Computed values

- zinc-blende indium(III) phosphide [F-43m, No. 216], S_P-V_P, charge +1, spin 1/2, about C1 symmetry, nucleus: In with 3 P at 2.56 to 2.62 Å and 1 In at 3.23 Å, 4.08 Å from the atom with the most spin: DFT-HSE06 (remark: this charge is never the stable one; the isotropic part lacks core polarization) ¹¹⁵In HFC tensor principal value closest to zero 950 MHz, principal ¹¹⁵In hyperfine coupling constant of intermediate magnitude 958 MHz, ¹¹⁵In HFC tensor principal value of greatest magnitude 1072 MHz